Computed values

r2SCAN+rVV10 run on tetragonal (P42/nmc) ZrO2 with Ca on 3.12% of the cation sites and W on 3.12% of the cation sites, stress-free, one quasi-random Zr30CaWO64 cell finished: average Bader charge of Ca = 1.59 e, average Bader charge of Zr = 2.70 e, average Bader charge of W = 3.08 e, average Bader charge of O = -1.34 e
HSE06 run on HfSiO4 in I41/amd, Si on Hf's site next to a vacancy of O, charge -1, spin 1/2, about C1 symmetry, nucleus: Si with 3 O at 1.74 to 1.76 Å, part of the defect and with the most spin (remark: the isotropic part lacks core polarization) finished: ²⁹Si HFC Axx (principal value of smallest magnitude) = -2355 MHz, ²⁹Si A-tensor principal component of second-largest magnitude = -2357 MHz, silicon-29 hyperfine interaction along the principal axis of strongest coupling = -2505 MHz
DD-PBE0 on HSE06 geometries run on C in #227, As on a lattice site next to a C self-interstitial, charge +2, spin 1/2, about Cs symmetry, nucleus: C with 4 C at 1.48 to 1.58 Å, 2.2 Å from the atom with the most spin, mean of 2 alike finished: isotropic ¹³C hyperfine coupling constant = 25.0 MHz, dipolar ¹³C hyperfine coupling constant T (A∥ = a_iso + 2T) = 2.55 MHz, Voronoi spin population of the atom = 0.019 electrons
HISS + one-dimensional multiphonon theory with HSE06 coupling run on wurtzite GaN in P63mc, F on N's site next to Ge on Ga's site, net spin 1 μB at charge +2 and 0 μB at charge +1 (remark: one charge is never the lowest (negative U); the pair isn't bound at some charges; such values missed their lab check badly, and real capture can be far faster) finished: direct non-radiative multiphonon capture cross-section for holes at 300 K, defect initially in charge state +1 = 7.1e-19 cm²